Simulation summary

MACE-MPA-0 (machine-learned potential) run on MnMoPtNi [Pmmm] finished: cell volume per atom = 13.6 Å3/atom